At the PET-MAD, harmonic, on a structure that the potential relaxed and DFT didn't level, Zr3Al2C4 in R-3m, #166 shows a lowest optical phonon at Γ (negative if imaginary) by a learned potential of 126 cm⁻¹, a highest phonon at Γ without the LO shift by a learned potential of 669 cm⁻¹, a lowest phonon among the waves that double the cell (negative if imaginary) by a learned potential of 58 cm⁻¹, a most imaginary phonon (negative, or 0 if there is none) by a learned potential of 0 cm⁻¹, a top of the phonon spectrum by a learned potential of 692 cm⁻¹ and a mean phonon frequency by a learned potential of 383 cm⁻¹.
At the PET-MAD, harmonic (on a structure that the potential relaxed and DFT didn't) level, RbAsCl6 in R-3 shows a lowest optical phonon at Γ (negative if imaginary) by a learned potential of 43 cm⁻¹, a highest phonon at Γ without the LO shift by a learned potential of 321 cm⁻¹, a lowest phonon among the waves that double the cell (negative if imaginary) by a learned potential of 22 cm⁻¹, a most imaginary phonon (negative, or 0 if there is none) by a learned potential of 0 cm⁻¹, a top of the phonon spectrum by a learned potential of 351 cm⁻¹ and a mean phonon frequency by a learned potential of 167 cm⁻¹.
According to a learned potential, harmonic, on a structure that the potential relaxed and DFT didn't, LaMgAu3In3 in Pmm2, #25 (element: La) has a lowest optical phonon at Γ (negative if imaginary) by a learned potential of 41 cm⁻¹, a highest phonon at Γ without the LO shift by a learned potential of 252 cm⁻¹, a lowest phonon among the waves that double the cell (negative if imaginary) by a learned potential of 25 cm⁻¹, a most imaginary phonon (negative, or 0 if there is none) by a learned potential of 0 cm⁻¹, a top of the phonon spectrum by a learned potential of 256 cm⁻¹ and a mean phonon frequency by a learned potential of 114 cm⁻¹.
At the a learned potential, harmonic, on a structure that the potential relaxed and DFT didn't level, RbKSiO3 in Ama2, #40 shows a lowest optical phonon at Γ (negative if imaginary) by a learned potential of 71 cm⁻¹, a highest phonon at Γ without the LO shift by a learned potential of 1034 cm⁻¹, a lowest phonon among the waves that double the cell (negative if imaginary) by a learned potential of -48 cm⁻¹, a most imaginary phonon (negative, or 0 if there is none) by a learned potential of -49 cm⁻¹ and a top of the phonon spectrum by a learned potential of 1100 cm⁻¹.
According to a learned potential, harmonic, on a structure that the potential relaxed and DFT didn't, KCa4B3O9 in Amm2 has a lowest optical phonon at Γ (negative if imaginary) by a learned potential of 52 cm⁻¹, a highest phonon at Γ without the LO shift by a learned potential of 1351 cm⁻¹, a lowest phonon among the waves that double the cell (negative if imaginary) by a learned potential of 28 cm⁻¹, a most imaginary phonon (negative, or 0 if there is none) by a learned potential of 0 cm⁻¹, a top of the phonon spectrum by a learned potential of 1453 cm⁻¹ and a mean phonon frequency by a learned potential of 468 cm⁻¹.
According to PET-MAD, harmonic, on a structure that the potential relaxed and DFT didn't, Na3PO4 in P213, #198 has a lowest optical phonon at Γ (negative if imaginary) by a learned potential of -98 cm⁻¹, a highest phonon at Γ without the LO shift by a learned potential of 1097 cm⁻¹, a lowest phonon among the waves that double the cell (negative if imaginary) by a learned potential of -97 cm⁻¹, a most imaginary phonon (negative, or 0 if there is none) by a learned potential of -98 cm⁻¹ and a top of the phonon spectrum by a learned potential of 1118 cm⁻¹.
At the PET-OMat, harmonic, on a structure that the potential relaxed and DFT didn't level, LaHg3 in P63/mmc, #194 shows a lowest optical phonon at Γ (negative if imaginary) by a learned potential of 17 cm⁻¹, a highest phonon at Γ without the LO shift by a learned potential of 112 cm⁻¹, a lowest phonon among the waves that double the cell (negative if imaginary) by a learned potential of 14 cm⁻¹, a most imaginary phonon (negative, or 0 if there is none) by a learned potential of 0 cm⁻¹, a top of the phonon spectrum by a learned potential of 112 cm⁻¹ and a mean phonon frequency by a learned potential of 58 cm⁻¹.
According to PET-OMat, harmonic, on a structure that the potential relaxed and DFT didn't, DyTaN2 in P63/mmc, #194 has a lowest optical phonon at Γ (negative if imaginary) by a learned potential of 84 cm⁻¹, a highest phonon at Γ without the LO shift by a learned potential of 649 cm⁻¹, a lowest phonon among the waves that double the cell (negative if imaginary) by a learned potential of 52 cm⁻¹, a most imaginary phonon (negative, or 0 if there is none) by a learned potential of 0 cm⁻¹, a top of the phonon spectrum by a learned potential of 649 cm⁻¹ and a mean phonon frequency by a learned potential of 340 cm⁻¹.